First-principles data

| Crystal | Symmetry | Case | expt. | Functional | Result |
|---|---|---|---|---|---|
| tetragonal Al2NiRu | P4/mmm | +2.4% [001] uniaxial strain | - | DFT-LDA | lattice parameter a 2.928 angstrom; c-axis lattice parameter 5.759 angstrom; density 7.190 g/cm³; nearest-neighbor distance averaged over all atoms 2.517 angstrom; distance from nickel to the closest atom in its first coordination shell 2.513 angstrom; longest Ni bond length in the first coordination shell 2.928 angstrom |
| YMnTlO4 | P4/nmm | - | - | PBE+U | lattice parameter a 3.727 angstrom; c-axis lattice parameter 14.56 angstrom |
| W6MoN7 | P-6m2 | +2% biaxial strain in the (11-20) plane | - | GGA-PBEsol | lattice parameter a 2.876 angstrom; c-axis lattice parameter 20.49 angstrom; density 14.92 g/cm³; nearest-neighbor distance averaged over all atoms 2.182 angstrom; distance from nitrogen to the closest atom in its first coordination shell 2.145 angstrom; longest N bond length in the first coordination shell 2.276 angstrom |
| orthorhombic Co3Rh3W2 | Amm2 | - | - | GGA-PBEsol | lattice parameter a 4.210 angstrom; b-axis length 5.294 angstrom; c-axis lattice parameter 9.086 angstrom; density 13.99 g/cm³; nearest-neighbor distance averaged over all atoms 2.553 angstrom; distance from cobalt to the closest atom in its first coordination shell 2.523 angstrom |
| rhombohedral AsGaInSb | R3m | - | - | GGA-PBE | lattice parameter a 4.385 angstrom; c-axis lattice parameter 21.67 angstrom; density 5.264 g/cm³; nearest-neighbor distance averaged over all atoms 2.654 angstrom |
| rhombohedral MgSc | R-3m | - | - | GGA-PBEsol | lattice parameter a 3.225 angstrom; c-axis lattice parameter 15.53 angstrom; density 2.467 g/cm³; nearest-neighbor distance averaged over all atoms 3.188 angstrom; minimum nearest-neighbour distance for Sc 3.188 angstrom |
| MnVAlO4 | Imma | - | - | PBE+U | lattice parameter a 5.847 angstrom; b-axis length 6.029 angstrom; c-axis lattice parameter 8.679 angstrom |
| rutile CoF2 | - | - | a = 4.695, c = 3.179 Å (rutile), density 4.46 g/cm³ (298 K) | GGA-PBEsol | lattice parameter a 4.644 angstrom; c-axis lattice parameter 3.153 angstrom; density 4.734 g/cm³; nearest-neighbor distance averaged over all atoms 1.986 angstrom |